Computed values

When AgAl5Co2Ni2 (P2/m) is calculated with DFT-r2SCAN, the shortest distance from Al to its first shell of neighbours is 2.429 Å and the longest distance from Al to its first shell of neighbours is 3.108 Å.
When Ga2Al4N3P3 (Cm) is calculated with DFT-HSE06, the shortest distance from Al to its first shell of neighbours is 1.879 Å and the longest distance from Al to its first shell of neighbours is 2.002 Å.
We ran DFT-r2SCAN on InGa3Al4N2P6 (Cm) and found that its shortest distance from Al to its first shell of neighbours is 2.315 Å and its longest distance from Al to its first shell of neighbours is 2.372 Å.